Q: What does the study of adsorption in BEEF-vdW (on RPBE's structures) give for an ordered SrIn0.5Al1.5(0 0 1) slab in Cm?
A: The spread of the adsorption energy of N over BEEF-vdW's ensemble is 0.49 eV.